DFT results

| Crystal | Symmetry | Functional | Result |
|---|---|---|---|
| rhombohedral MgZnSn2O6 | No. 146 | MACE-MPA-0 (machine-learned potential) | elastic stiffness constant C44 43.11 GPa |
| rhombohedral Y6MoO12 | No. 148 | MACE-MPA-0 (machine-learned potential) | elastic stiffness constant C44 67.14 GPa; Hill-averaged Poisson ratio 0.306; speed of sound (longitudinal, polycrystalline) 6.486 km/s; transverse acoustic velocity vT in polycrystalline form 3.426 km/s; Debye temperature derived from elastic moduli 473.6 K |
| rhombohedral ordered RuGe0.25Si0.75 | No. 146 | PET-MAD-S 1.6+D3(BJ) (machine-learned potential) | elastic stiffness constant C44 68.00 GPa |
| trigonal In2AlN3 | No. 156 | PET-OMAD-S (machine-learned potential) | elastic stiffness constant C44 50.30 GPa; Hill-averaged Poisson ratio 0.320; HV (empirical estimate) 9.126 GPa; speed of sound (longitudinal, polycrystalline) 6.175 km/s; transverse acoustic velocity vT in polycrystalline form 3.175 km/s; Debye temperature derived from elastic moduli 441.5 K |
| L12 TaCo3 | No. 221 | DFT-PBE | elastic stiffness constant C44 174.6 GPa; Hill-averaged Poisson ratio 0.265; speed of sound (longitudinal, polycrystalline) 5.904 km/s; transverse acoustic velocity vT in polycrystalline form 3.339 km/s; Debye temperature derived from elastic moduli 483.1 K |
| tetragonal SrCoNO2 | No. 123 | PET-OMat-S (machine-learned potential) | elastic stiffness constant C44 37.02 GPa; Hill-averaged Poisson ratio 0.319; speed of sound (longitudinal, polycrystalline) 5.587 km/s; transverse acoustic velocity vT in polycrystalline form 2.882 km/s; Debye temperature derived from elastic moduli 423.7 K |
| rhombohedral Mn3CoO4 | No. 166 | MACE-MPA-0 (machine-learned potential) | elastic stiffness constant C44 54.08 GPa |
| Cs2Sc2SO3 | R-3m | SevenNet-0 (machine-learned potential) | elastic stiffness constant C44 8.34 GPa; Hill-averaged Poisson ratio 0.405; speed of sound (longitudinal, polycrystalline) 4.261 km/s; transverse acoustic velocity vT in polycrystalline form 1.704 km/s; Debye temperature derived from elastic moduli 190.2 K |
| rhombohedral ordered Cd3P0.5As1.5 | No. 166 | PET-OMAD-S (machine-learned potential) | elastic stiffness constant C44 14.86 GPa |
| trigonal Sn2Pb3Si3 | No. 156 | MACE-MPA-0 (machine-learned potential) | elastic stiffness constant C44 9.59 GPa |
| trigonal In4TeSeS2 | No. 156 | MACE-MPA-0+D3(BJ) (machine-learned potential) | elastic stiffness constant C44 6.65 GPa; Hill-averaged Poisson ratio 0.289 |
| tetragonal Zr4CoHg | No. 97 | MACE-MPA-0 (machine-learned potential) | elastic stiffness constant C44 23.88 GPa |